r2SCAN+rVV10 run on RbKAuAs in Ama2, Zn substituting for Au, 1 in 8 (remark: doubtful) finished: net spin magnetic moment per cell = 0.250 μ_B, maximum site-projected spin moment = 0.013 μ_B